## hexagonal Ni<sub>4</sub>PtSn [P6/mmm]
r2SCAN meta-GGA results
R(450 nm): 59 %
R(550 nm): 59 %
R(633 nm): 61 %
R(650 nm): 61 %

## Zr4CAs2N [P-3m1]
r2SCAN meta-GGA results
R(450 nm): 44 %
R(550 nm): 44 %
R(633 nm): 48 %
R(650 nm): 48 %